Crystal & Space group & System & Theory & two-model consensus thermoelectric power at 300 K with no doping [μV/K] \\
\hline
orthorhombic La2Sc2O5 & Imma & - & derived from Boltzmann transport at a constant relaxation time (r2SCAN's bands fitted to HSE06's, with spin-orbit coupling), and from Boltzmann transport with scattering in proportion to the density of states (r2SCAN's bands fitted to HSE06's, with spin-orbit coupling) & 36 \\
orthorhombic La2BiO2 & Ibam & temperature: 300, bands: hse06 & derived from Boltzmann transport at a constant relaxation time (r2SCAN's bands fitted to HSE06's, with spin-orbit coupling), and from Boltzmann transport with scattering in proportion to the density of states (r2SCAN's bands fitted to HSE06's, with spin-orbit coupling) & 0.0 \\
monoclinic NiHf2S4 & C2/m & - & derived from Boltzmann transport at a constant relaxation time (r2SCAN's bands fitted to HSE06's, with spin-orbit coupling), and from Boltzmann transport with scattering in proportion to the density of states (r2SCAN's bands fitted to HSE06's, with spin-orbit coupling) & 0.0 \\
trigonal SbS & P-3m1 & - & derived from Boltzmann transport at a constant relaxation time (r2SCAN's bands fitted to HSE06's, with spin-orbit coupling), and from Boltzmann transport with scattering in proportion to the density of states (r2SCAN's bands fitted to HSE06's, with spin-orbit coupling) & -93 \\
monoclinic ordered HfTe0.75Se1.25 & Pm & temperature: 300, bands: hse06 & derived from Boltzmann transport at a constant relaxation time (r2SCAN's bands fitted to HSE06's, with spin-orbit coupling), and from Boltzmann transport with scattering in proportion to the density of states (r2SCAN's bands fitted to HSE06's, with spin-orbit coupling) & 183 \\
orthorhombic Y2BiO2 & Cmce & temperature: 300, bands: hse06 & derived from Boltzmann transport at a constant relaxation time (r2SCAN's bands fitted to HSE06's, with spin-orbit coupling), and from Boltzmann transport with scattering in proportion to the density of states (r2SCAN's bands fitted to HSE06's, with spin-orbit coupling) & 16 \\
tetragonal BaSnSb2 & I-42d & temperature: 300, bands: hse06 & derived from Boltzmann transport at a constant relaxation time (r2SCAN's bands fitted to HSE06's, with spin-orbit coupling), and from Boltzmann transport with scattering in proportion to the density of states (r2SCAN's bands fitted to HSE06's, with spin-orbit coupling) & 0.0 \\
antiperovskite Ba3SnO & Pm-3m & - & derived from Boltzmann transport at a constant relaxation time (r2SCAN's bands fitted to HSE06's, with spin-orbit coupling), and from Boltzmann transport with scattering in proportion to the density of states (r2SCAN's bands fitted to HSE06's, with spin-orbit coupling) & -1 \\